DFT results

When Hf on Pt's site at the 1/2⟨110⟩ 60° dislocation in Pt (Fm-3m) (Burgers vector 1/2⟨110⟩, line along ⟨110⟩, glide plane (111), one defect per 8.3 Å of line) is calculated with PBEsol, the distance from Hf to its nearest atom (at the core) is 2.71 Å, the Löwdin charge of Hf (at the core) is 0.08 e, the distance of its best site from the core's centre is 4.8 Å and the excess Voronoi volume of its best site in the clean core is 2.7 %.